Simulation summary

Task: estimate the rev-vdW-DF2//r2SCAN+rVV10 result for the reaction [C5H7O2]* + Hf(NEtMe)4 → NEtMe* + [C5H7O2]Hf(NEtMe)3 (Hf(NEtMe)4 = tetrakis(ethylmethylamido)hafnium) at a full inhibitor layer of acetylacetone (enol) (bound by Hacac + NH2* → C5H7O2* + NH3; 3.4 per nm²) on a-Si3N4 with 4.3 NH2/nm² and 4.3 NH/nm² (1.16 nm² supercell) (remark: not checked against measurements; from a constrained structure, not a true saddle; its edge-sharing tetrahedra may be unusually reactive; one patch of a glass that a learned potential made; other bonds change too; the slab has a lower form).
Answer: transition-state energy relative to the separated reactants 5.20 eV and Ea from the adsorbed state 5.92 eV

Task: estimate the r2SCAN on r2SCAN+rVV10 geometries result for the reaction Si-O + NH3 → Si-NH2 + H-O of one molecule with one Si-O bond in ordinary-density a-SiO2 constructed with a bond-switching algorithm (attack on Si bonded to 4 O, cleaving one typical 1.61 Å bond to O that bridges 2 Si at 132°) (remark: barely checked against measurements; the glass is a bond-switching model; probably about 0.2 eV too low, to judge by coupled cluster on molecules; the attacked bond doesn't fully break).
Answer: energy of the transition state with respect to the separated reactants (free molecule and glass) 2.02 eV and activation energy relative to the molecule's lowest-energy state next to the bond 2.05 eV

Q: What does optB88-vdW//r2SCAN+rVV10 give for the reaction Hf(OtBu)4 → C16H35HfO4* + H* (by C-H scission; Hf(OtBu)4 = tetrakis(tert-butoxo)hafnium) at a full inhibitor layer of (dimethylamino)trimethylsilane (bound by SiMe3(NMe2) → SiC5H14N* + ½ H2; 2.0 per nm²), less one molecule per cell, on W (110), bare (1.48 nm² supercell) (remark: not checked against measurements)?
A: The transition-state energy relative to the separated reactants is -0.82 eV, the Ea from the adsorbed state is 0.81 eV, the transition-state destabilization by the inhibitor (positive if raised), inhibited minus uninhibited surface at their respective best sites is 1.53 eV and the ΔE, separated reactants → adsorbed products is -1.80 eV.

Task: estimate the rev-vdW-DF2//r2SCAN+rVV10 result for the reaction Hf(NMe2)4 → C8H23HfN4* + H* (by C-H scission; Hf(NMe2)4 = tetrakis(dimethylamido)hafnium) at a full inhibitor layer of butanoic acid (bound by nPrCOOH → C4H7O2* + ½ H2; 6.3 per nm²), less one molecule per cell, on Ru (0001), bare (1.57 nm² supercell) (remark: not checked against measurements).
Answer: transition-state energy relative to the separated reactants 2.07 eV, Ea from the adsorbed state 2.56 eV and transition-state destabilization by the inhibitor (positive if raised), inhibited minus uninhibited surface at their respective best sites 4.90 eV

Q: What does optB88-vdW//r2SCAN+rVV10 give for the reaction AlEt3 → AlEt2* + Et* (AlEt3 = triethylaluminium) at a full inhibitor layer of (dimethylamino)trimethylsilane (bound by SiMe3(NMe2) → SiC5H14N* + ½ H2; 2.0 per nm²), less one molecule per cell, on Mo (110), bare (1.54 nm² supercell) (remark: not checked against measurements)?
A: The transition-state energy relative to the separated reactants is -2.05 eV, the Ea from the adsorbed state is 0.26 eV, the transition-state destabilization by the inhibitor (positive if raised), inhibited minus uninhibited surface at their respective best sites is 0.02 eV and the ΔE, separated reactants → adsorbed products is -2.59 eV.

Q: What does rev-vdW-DF2//r2SCAN+rVV10 give for the reaction O-H* + Mo(NtBu)2(NMe2)2 → O-Mo(NtBu)2(NMe2)* + HNMe2 (Mo(NtBu)2(NMe2)2 = bis(tert-butylimido)bis(dimethylamido)molybdenum) at a full inhibitor layer of bis(dimethylamino)dimethylsilane (bound by SiMe2(NMe2)2 + H* → SiC4H12N* + C2H7N; 1.8 per nm²) on a-Al2O3 with an OH site density of 7.2 sites/nm² (1.11 nm² supercell) (remark: not checked against measurements; an unconfirmed saddle; one patch of a glass that a learned potential made; the slab has a lower form)?
A: The transition-state energy relative to the separated reactants is 0.80 eV and the transition-state destabilization by the inhibitor (positive if raised), inhibited minus uninhibited surface at their respective best sites is 1.69 eV.